Calculated properties

Task: estimate the DFT-r2SCAN result for the lanthanum gallium nitride La$_{2}$GaN$_{3}$ (space group Cmc2$_{1}$).
Answer: formation energy -1.2 eV atom⁻¹

Task: estimate the DFT-r2SCAN result for the rhodium vanadium oxide RhVO$_{4}$ (space group I4$_{1}$md).
Answer: formation energy -1.8 eV atom⁻¹

Q: What does DFT-HSE06 give for the calcium antimonide Ca$_{3}$Sb$_{2}$ (space group P312)?
A: The formation energy is -1.1 eV atom⁻¹.
In the lab, Ca3Sb2 (phase not stated) shows a formation enthalpy of -174 kcal/mol (298 K).

Task: estimate the DFT-r2SCAN result for AsS$_{2}$Tl (space group P$\bar{1}$).
Answer: formation energy -0.3 eV atom⁻¹

Q: What does r2SCANh give for 10H-CSi (space group P3m1)?
A: The formation energy is -0.3 eV atom⁻¹.
Experimentally, CSi (β, cubic, F-43m) has a formation enthalpy of -65 kJ/mol (298 K).

Q: What does r2SCAN+U give for the copper palladium oxide CuPdO$_{2}$ (space group I4$_{1}$22)?
A: The formation energy is -0.8 eV atom⁻¹.

Task: estimate the DFT-r2SCAN result for the Sr-Ti-Pd-Bi compound SrTiPd$_{2}$Bi$_{2}$ (space group I$\bar{4}$2d).
Answer: formation energy -0.6 eV atom⁻¹

Task: estimate the DFT-PBEsol result for the titanium tantalum sulfide Ti$_{4}$TaS$_{5}$ (space group P$\bar{6}$m2).
Answer: formation energy -1.5 eV atom⁻¹

Task: estimate the r2SCAN+rVV10 result for BaHPSr (space group P2$_{1}$/c).
Answer: formation energy -1.1 eV atom⁻¹

Q: What does DFT-r2SCAN give for H$_{2}$N$_{12}$Ni$_{3}$Sc$_{12}$ (space group Immm)?
A: The formation energy is -1.8 eV atom⁻¹.

Q: What does DFT-r2SCAN give for the hafnium tantalum carbide HfTaC$_{2}$ (space group Fd$\bar{3}$m)?
A: The formation energy is -0.9 eV atom⁻¹.

Q: What does DFT-PBEsol give for Sc6Zr2HC6O (space group Fm-3m)?
A: The formation energy is -1.0 eV atom⁻¹.

Task: estimate the r2SCAN+rVV10 result for the thorium protactinium telluride ThPa$_{2}$Te$_{2}$ (space group I4/mmm).
Answer: formation energy -0.6 eV atom⁻¹

Q: What does DFT-r2SCAN give for NaCl-type SbTh?
A: The formation energy is -1.1 eV atom⁻¹.

Q: What does r2SCAN+rVV10 give for the strontium lanthanum oxide Sr$_{7}$LaO$_{8}$ (space group Fm$\bar{3}$m)?
A: The formation energy is -3.0 eV atom⁻¹.

Task: estimate the r2SCANh result for ClPZn (space group P6$_{3}$/mmc).
Answer: formation energy -0.8 eV atom⁻¹

Task: estimate the DFT-r2SCAN result for CuAu-ordered GaAlN2 (space group P-4m2).
Answer: formation energy -1.1 eV atom⁻¹

Task: estimate the DFT-r2SCAN result for the scandium manganese palladium antimonide ScMnPd$_{2}$Sb$_{2}$ (space group P$\bar{4}$m2).
Answer: formation energy -0.8 eV atom⁻¹

Task: estimate the DFT-r2SCAN result for the calcium mercury titanium oxide CaHg$_{3}$Ti$_{4}$O$_{12}$ (space group Im$\bar{3}$).
Answer: formation energy -2.4 eV atom⁻¹

Task: estimate the r2SCAN+rVV10 result for As$_{8}$Cd$_{4}$Ge$_{2}$SiSn (space group P$\bar{4}$).
Answer: formation energy -0.2 eV atom⁻¹

Q: What does DFT-r2SCAN give for the Mg-Ti-Ni-Bi compound MgTiNi$_{2}$Bi$_{2}$ (space group I$\bar{4}$2d)?
A: The formation energy is -0.3 eV atom⁻¹.

Q: What does r2SCAN+rVV10 give for CaMnBi2 (space group P4/nmm)?
A: The formation energy is -0.5 eV atom⁻¹.

Task: estimate the DFT-r2SCAN result for the barium magnesium bismuth antimonide BaMg$_{2}$BiSb (space group P2/m).
Answer: formation energy -0.9 eV atom⁻¹

Q: What does DFT-r2SCAN give for GeH$_{2}$K$_{2}$ (space group P$\bar{1}$)?
A: The formation energy is -0.1 eV atom⁻¹.